Computed values

1. Cd4BeZnSe2Te4 in P3m1: PET-OMAD-S (machine-learned potential) compression modulus 46 GPa
2. HfSi5C6 in R3, #146: PET-OMAD-S (machine-learned potential) compression modulus 194 GPa